* orthorhombic VW₃Se₈ in Imm2, orthorhombic: r2SCAN+D3(BJ) density of states within about 0.4 eV of the Fermi level 0.278 states/eV per atom